Simulation summary

Task: estimate the r2SCAN result for GeHgNa (No. 14).
Answer: calculated density 6.98 g/cm^3, energy above the lowest-energy combination of other phases 63 meV per atom, E_coh 1.95 eV per atom and total DOS at the Fermi energy 0.13 per eV per atom

Task: estimate the r2SCAN result for Au2BaO4(110) (No. 88).
Answer: γ_surf 1.2 J m⁻²

Task: estimate the r2SCAN result for the (100) surface of antiperovskite Nd3SnN (Pm-3m) (remark: on the Nd2N side of (100), N next to Nd, H to N and Nd).
Answer: NH3 dissociation barrier relative to the adsorbed molecule at the r2SCAN level 0.63 eV and r²SCAN transition state energy for dissociative chemisorption of NH3 -0.108 eV

Q: What does r2SCAN give for In4S4Sn (No. 205)?
A: The calculated Eg^dir is 1.71 eV.